Simulation summary

Crystal	Case	Functional	Remark	Reaction energy relative to the bare film per pair of charges added to the surfaces, with uptake of H2O (negative if favorable) [eV]
unsupported 8-cation-layer (101) slab cleaved from ferroelectric o-HfO2 (Pca21)	polar direction c, 36 Å² surface cell with 2 H⁺ attached to the negative face and 2 OH⁻ to the positive face	PBEsol on r²SCAN+rVV10 geometries	not checked against measurements; includes the effect of the field from its faces' net charge; the bare film is only metastable	-2.171